We ran LAK on r2SCAN geometries on a Ga atom (bonded to 4 O; 2.64 Å from the defect) at interstitial H (charge -1; as a hydroxyl; nearest metals Ga at 2.3 Å, Zn at 2.5 Å, Zn at 2.5 Å, Zn at 2.5 Å and Ga at 2.6 Å) in amorphous In-Ga-Zn oxide (In:Ga:Zn = 4:2:3) (remark: such values missed their lab check; a learned potential made the glass; it may ionize in a larger cell; metals trap two of the electrons, and in HSE06 such forms are almost never as stable as charge +1; the sign means little, as η is near 1) and found that its quadrupole coupling C_Q of ⁷¹Ga is 19.6 MHz. We ran DFT-r2SCAN on a Ga atom (bonded to 5 O; 2.83 Å from the defect) at an O vacancy holding one H (charge -1; as H on metal; the missing O was bonded to 3 Ga; nearest metals Ga at 1.8 Å, Ga at 2.2 Å, Ga at 2.4 Å, Ga at 2.8 Å and Zn at 3.2 Å) in a-InGaZnO (In:Ga:Zn = 1:4:1) (remark: such values missed their lab check; a learned potential made the glass; it may ionize in a larger cell; metals trap two of the electrons, and in HSE06 such forms are almost never as stable as charge +1; the sign means little, as η is near 1) and found that its quadrupole coupling C_Q of ⁷¹Ga is 16.3 MHz and its field-gradient asymmetry η is 0.99. When a Ga atom (bonded to 4 O; 3.36 Å from the defect) at an O vacancy (charge +2; the missing O was bonded to 1 In, 1 Ga and 2 Zn; nearest metals Zn at 2.1 Å, Zn at 2.2 Å, Ga at 2.2 Å, In at 2.3 Å and Ga at 2.9 Å) in amorphous InGaZnO4 (cooled at 3 K/ps) is calculated with HSE06 on r2SCAN geometries (remark: such values missed their lab check; a learned potential made the glass), the quadrupole coupling C_Q of ⁷¹Ga is -22.5 MHz. We ran HSE06 on r2SCAN geometries on a Ga atom (bonded to 5 O; to 4 O without the defect; 2.53 Å from the defect) at interstitial H (charge -1; as a hydroxyl; nearest metals Ga at 2.4 Å, Ga at 2.5 Å, Ga at 2.5 Å, Ga at 2.6 Å and Ga at 2.7 Å) in glassy Ga$_{2}$O$_{3}$ (remark: such values missed their lab check; a learned potential made the glass; metals trap two of the electrons, and in HSE06 such forms are almost never as stable as charge +1; includes a lasting rearrangement of the glass) and found that its quadrupole coupling C_Q of ⁷¹Ga is 13.4 MHz. We ran DFT-r2SCAN on a Ga atom (bonded to 4 O at 1.81 to 1.91 Å) (the higher in coupling of 2 such) in amorphous In-Ga-O with In:Ga = 3:1 (defect-free, quenched sample 2) (remark: such values missed their lab check; a learned potential made the glass) and found that its quadrupole coupling C_Q of ⁷¹Ga is 19.9 MHz and its field-gradient asymmetry η is 0.41. When a Ga atom (bonded to 4 O; 3.73 Å from the defect) at an O vacancy holding two H (charge 0; as two H on metals; the missing O was bonded to 2 In, 1 Ga and 1 Zn; nearest metals In at 1.8 Å, Ga at 2.1 Å, Zn at 2.4 Å, In at 2.4 Å and In at 3.4 Å) in a-InGaZnO (In:Ga:Zn = 2:3:1) is calculated with HSE06 on r2SCAN geometries (remark: such values missed their lab check; a learned potential made the glass), the quadrupole coupling C_Q of ⁷¹Ga is -13.5 MHz. We ran LAK on r2SCAN geometries on a Ga atom (bonded to 4 O; 3.14 Å from the defect) at interstitial H (charge -1; as a hydroxyl; nearest metals Zn at 2.6 Å, In at 2.6 Å, In at 2.7 Å, Ga at 3.0 Å and Ga at 3.1 Å) in a-InGaZnO (In:Ga:Zn = 1:3:2) (remark: such values missed their lab check; a learned potential made the glass; metals trap two of the electrons, and in HSE06 such forms are almost never as stable as charge +1) and found that its quadrupole coupling C_Q of ⁷¹Ga is -11.8 MHz. We ran DFT-r2SCAN on a Ga atom (bonded to 4 O; 3.00 Å from the defect) at an O vacancy holding one H (charge -1; as H on metal; the missing O was bonded to 3 Ga; nearest metals Ga at 1.6 Å, In at 1.8 Å, Ga at 2.1 Å, Ga at 3.1 Å and Ga at 3.4 Å) in amorphous In-Ga oxide (In:Ga = 1:5) (remark: such values missed their lab check; a learned potential made the glass; metals trap two of the electrons, and in HSE06 such forms are almost never as stable as charge +1) and found that its quadrupole coupling C_Q of ⁷¹Ga is -19.6 MHz and its field-gradient asymmetry η is 0.37. We ran HSE06 on r2SCAN geometries on a Ga atom (bonded to 5 O; to 4 O without the defect; 2.53 Å from the defect) at interstitial H (charge -1; as a hydroxyl; nearest metals Ga at 2.5 Å, Ga at 2.5 Å, Ga at 2.5 Å, In at 2.5 Å and Ga at 3.1 Å) in amorphous In-Ga oxide (In:Ga = 1:1) (remark: such values missed their lab check; a learned potential made the glass; metals trap two of the electrons, and in HSE06 such forms are almost never as stable as charge +1; includes a lasting rearrangement of the glass) and found that its quadrupole coupling C_Q of ⁷¹Ga is -10.2 MHz. When a Ga atom (bonded to 4 O at 1.81 to 1.86 Å) in a-InGaZnO (In:Ga:Zn = 2:2:1) (defect-free, quenched sample 8) is calculated with r2SCAN with semicore states (remark: such values missed their lab check; a learned potential made the glass), the quadrupole coupling C_Q of ⁷¹Ga is 10.7 MHz. We ran LAK on r2SCAN geometries on a Ga atom (bonded to 4 O at 1.82 to 1.90 Å) in a-InGaZnO (In:Ga:Zn = 3:1:2) (defect-free, quenched sample 2) (remark: such values missed their lab check; a learned potential made the glass) and found that its quadrupole coupling C_Q of ⁷¹Ga is 10.1 MHz.